{"formula": "Zn6N", "sg": "P-31m", "xc": "MACE-MPA-0 (machine-learned potential)", "formation enthalpy [eV atom⁻¹]": 0.2}
{"formula": "InNi4Au", "sg": "Cmmm", "xc": "r²SCAN", "formation enthalpy [eV atom⁻¹]": 0.0}